Crystal  Symmetry  Case  Method  Room-temperature linewidth of the acceptor emission band [eV]  HR factor of the defect
Be4SeS3  P63mc  P on S's site  the study of a defect (r²SCAN, along one configuration coordinate)  0.45  7.4
CdBeS2  Pna21  P on S's site  the study of a defect (r²SCAN+rVV10, along one configuration coordinate)  0.34  7.9
silicon diselenide (SiSe2)  No. 122  arsenic incorporated on the selenium sublattice  the study of a defect (r²SCAN, along one configuration coordinate)  0.36  8.8
HgMg2S3  No. 36  phosphorus incorporated on the sulfur sublattice  the study of a defect (r²SCAN+rVV10, along one configuration coordinate)  0.41  15.4